First-principles data

Calculations on cubic Fe3Ni4As4 (space group #215) with r2SCAN yield a net spin moment of 1.09 μB/atom. With r2SCAN, we obtain for monoclinic SrHf3O7 (space group #8) a formation energy of -3.62 eV atom⁻¹. With r2SCAN+rVV10, we obtain for orthorhombic Tl3MnBr5 (space group #63) a V/N of 30.2 Å^3/atom. With HSE06, we obtain for tetragonal GaZrF5 (space group #99) a net spin moment of 0.00 μB/atom. Calculations on orthorhombic Sc4Ga13 (space group #65) with r2SCAN yield a crystallographic density Dx of 6.05 g/cm^3, an energy above the lowest-energy combination of other phases of 105 meV per atom, an atomization energy per atom of 3.50 eV atom⁻¹ and a DOS at the Fermi level of 0.35 per eV per atom. With r2SCAN+U, we obtain for MnBrCl (space group Pna21) a maximum local magnetic moment of 4.48 μ_B, a magnetization of 0.00 T and a ferromagnetic stabilization energy relative to the lowest competing magnetic order of -27 meV per magnetic atom. Calculations on K2LiAs3Te3O18 (space group P321) with r2SCAN+rVV10 yield a crystallographic density Dx of 4.48 g/cm^3, an energy above the lowest-energy combination of other phases of 21 meV per atom and an atomization energy per atom of 4.08 eV atom⁻¹. With HSEsol, we obtain for tetragonal K2Li2TiSe4 (space group #121) a theoretical Eg of 3.25 eV. Calculations on orthorhombic Mg2MnGe2 (space group #63) with r2SCAN yield a crystallographic density Dx of 4.48 g/cm^3, an energy above the lowest-energy combination of other phases of 67 meV per atom, an atomization energy per atom of 3.10 eV atom⁻¹ and a DOS at the Fermi level of 0.25 per eV per atom. With r2SCAN+rVV10, we obtain for tetragonal CsHg4Cl5 (space group #129) a V/N of 28.9 Å^3/atom. With r2SCAN+rVV10, we obtain for Mn4SnTe2 (space group P4/nmm) a V/N of 25.7 Å^3/atom. With r2SCAN+U, we obtain for cubic Be3Mn3S2O12 (space group #230) a net spin moment of 0.00 μB/atom. Calculations on Na4CuFe3O8 (space group R-3m) with r2SCAN+U yield a V/N of 10.5 Å^3/atom. With HSE06, we obtain for CsCuBr2 (space group I-42d) a theoretical direct gap Eg^dir of 2.78 eV. Calculations on rhombohedral FeSc3O6 (space group #155) with r2SCAN+U yield a net spin moment of 0.00 μB/atom. With r2SCAN, we obtain for trigonal Ba2CrRuO6 (space group #164) a V/N of 14.2 Å^3/atom. With PBE, we obtain for ScGaF6 (space group R-3) a crystallographic density Dx of 3.19 g/cm^3 and an atomization energy per atom of 5.00 eV atom⁻¹. With r2SCAN, we obtain for hexagonal Li12Ca4La (space group #187) a crystallographic density Dx of 1.35 g/cm^3, an energy above the lowest-energy combination of other phases of 58 meV per atom, an atomization energy per atom of 1.79 eV atom⁻¹ and a DOS at the Fermi level of 0.68 per eV per atom. With r2SCAN, we obtain for rhombohedral Li5AgNb4O8 (space group #166) a net spin moment of 0.00 μB/atom. With r2SCAN+rVV10, we obtain for Li3GaBr4 (space group Pm-3m) a V/N of 23.4 Å^3/atom. In the lab, Rb2Se (Fm-3m) shows a density of 3.22 g/cm³ and a cohesive energy of 2.78 eV per atom (heats of formation). With PBE, we obtain for tetragonal Rb2Se (space group #136) a crystallographic density Dx of 2.58 g/cm^3 and an atomization energy per atom of 2.37 eV atom⁻¹. Experimentally, BPO4 (I-4) has a density of 2.81 g/cm³. Calculations on monoclinic BPO4 (space group #7) with r2SCAN yield a crystallographic density Dx of 2.82 g/cm^3, an energy above the lowest-energy combination of other phases of 7 meV per atom and an atomization energy per atom of 5.96 eV atom⁻¹. With r2SCAN, we obtain for BaLuO(BO3) (space group P-6) a crystallographic density Dx of 6.40 g/cm^3 and an atomization energy per atom of 6.68 eV atom⁻¹. Calculations on tetragonal Rb3Mn4CuP4 (space group #139) (transition: Néel) with r2SCAN fit to orders yield a Weiss temperature θ from a fit to spin-configuration energies of -2364 K, a spin-wave bandwidth (total-energy mapping method) of 155 meV and a spin-wave velocity (total-energy mapping) of 44.6 km/s.